Simulation summary

ZnHgSe2 (P3m1) / r2SCAN (remark: doubtful: the gap is so narrow that the bands may be inverted) / hole mass (harmonic mean over directions) 0.085 m_e
ScGaPAs (R3m) / LDA / hole mass (harmonic mean over directions) 0.283 m_e / elastic constant C11 100.8 GPa / elastic constant C12 51.38 GPa / elastic constant C13 52.52 GPa / elastic constant C33 127.6 GPa
K4H3Br (No. 221) / rSCAN (remark: doubtful) / hole mass (harmonic mean over directions) 5.263 m_e
cooperite (platinum monosulfide) / revTPSS (remark: doubtful) / hole mass (harmonic mean over directions) 0.360 m_e
hexagonal zinc telluride (No. 186) / PBEsol+D3(BJ)+SOC / hole mass (harmonic mean over directions) 0.167 m_e; vs experimental value: ZnTe (zinc blende, F-43m): hole mass 0.6 m_e (single value)
zinc blende ZnSe, +1.5% biaxial strain in the (001) plane / PW91 / hole mass (harmonic mean over directions) 0.206 m_e / energy relative to the unstrained cell 2.251 meV/atom / mean in-plane stress, positive in tension 1.064 GPa; vs experimental value: unstrained ZnSe (zincblende, F-43m): hole mass 0.6 m_e (300 K)
rutile stannic oxide (No. 136), +1.5% biaxial strain in the (001) plane / mBJ / hole mass (harmonic mean over directions) 1.776 m_e
silver(I) iodide (AgI) (No. 216) / GFN1-xTB (tight binding) / hole mass (harmonic mean over directions) 0.631 m_e
InAl2PAs2 (No. 119), +1.5% biaxial strain in the (001) plane, other dimensions held / LDA / hole mass (harmonic mean over directions) 0.189 m_e / energy relative to the unstrained cell 5.232 meV/atom / mean in-plane stress, positive in tension 2.339 GPa
fluorite calcium fluoride, at 2 GPa / r2SCAN / hole mass (harmonic mean over directions) 1.945 m_e
cubic indium(III) phosphide (No. 216), +3% uniaxial strain along [001], other dimensions held / PBEsol / hole mass (harmonic mean over directions) 0.078 m_e / energy relative to the unstrained cell 6.222 meV/atom / uniaxial stress, positive in tension 2.737 GPa; vs experimental value: unstrained InP (F-43m): hole mass 0.56 m_e (300 K)
SnSi5 (I-4m2) / LAK / hole mass (harmonic mean over directions) 0.206 m_e
cubic gallium(III) phosphide / PBEsol / hole mass (harmonic mean over directions) 0.206 m_e; vs experimental value: hole mass 0.6 m_e (cubic)
HfSiC2 (No. 156), +3% uniaxial strain along [1-100], other dimensions held / LDA (remark: doubtful) / hole mass (harmonic mean over directions) 1.703 m_e
MgZnSSe (No. 156), at 3 GPa / PBEsol / hole mass (harmonic mean over directions) 0.516 m_e
K2SrC2O6 (No. 166) / r2SCAN (remark: doubtful) / hole mass (harmonic mean over directions) 2.620 m_e
LiMgAs (lithium magnesium arsenide) (No. 216), at 10 GPa / LDA+SOC / hole mass (harmonic mean over directions) 0.306 m_e
ZnMg2N2 (P-3m1) / MS2 (remark: doubtful) / hole mass (harmonic mean over directions) 0.885 m_e
alpha-quartz SiO2 (P3121), +2% biaxial strain in the (0001) plane, other dimensions held / PBEsol (remark: doubtful) / hole mass (harmonic mean over directions) 3.494 m_e
calcite-type GaBO3 (R-3c) / r2SCAN (remark: doubtful) / hole mass (harmonic mean over directions) 1.389 m_e
BeZnS2 (beryllium zinc sulfide) (No. 115), -1.2% uniaxial strain along [001] / LDA (VWN) / hole mass (harmonic mean over directions) 0.424 m_e
lithium arsenide (Li3As) (No. 225) / revPBE+D3(BJ)+SOC / hole mass (harmonic mean over directions) 0.328 m_e
3C-SiC (F-43m), +3% biaxial strain in the (110) plane, other dimensions held / revPBE+D3 / hole mass (harmonic mean over directions) 0.498 m_e / energy relative to the unstrained cell 32.61 meV/atom / mean in-plane stress, positive in tension 15.47 GPa; vs experimental value: unstrained SiC (3C, F-43m): hole mass 0.45 m_e
ZnO (F-43m), +2% biaxial strain in the (001) plane, other dimensions held / r2SCAN / hole mass (harmonic mean over directions) 0.473 m_e / energy relative to the unstrained cell 8.846 meV/atom / mean in-plane stress, positive in tension 5.811 GPa; vs experimental value: unstrained ZnO (P63mc): hole mass 0.59 m_e (overall value)
GaAlN2 (gallium aluminum nitride) (No. 166), on the lattice of InAlN2 / PBE / hole mass (harmonic mean over directions) 0.878 m_e
cubic boron arsenide, -1.2% biaxial strain in the (001) plane / PBE+D3 / hole mass (harmonic mean over directions) 0.231 m_e / energy relative to the unstrained cell 3.910 meV/atom / mean in-plane stress, positive in tension -3.829 GPa
LaLuO3 (P-6m2) / PBEsol / hole mass (harmonic mean over directions) 1.743 m_e / shear modulus (Hill average) 39.31 GPa / Young's modulus (Hill average) 105.4 GPa / elastic constant C11 143.7 GPa / elastic constant C12 94.12 GPa
cubic rubidium selenide / PBE (remark: doubtful) / hole mass (harmonic mean over directions) 2.611 m_e
alpha-lithium aluminum oxide, +0.8% biaxial strain in the (11-20) plane / r2SCAN (remark: doubtful) / hole mass (harmonic mean over directions) 1.719 m_e
CaZn2P2 (P-3m1) / PBEsol+D3(BJ) / hole mass (harmonic mean over directions) 0.216 m_e
CdZnS2 (cadmium zinc sulfide) (No. 115) / PBE / hole mass (harmonic mean over directions) 0.324 m_e
InGa3P4 (indium gallium phosphide) (No. 115) / PBEsol / hole mass (harmonic mean over directions) 0.191 m_e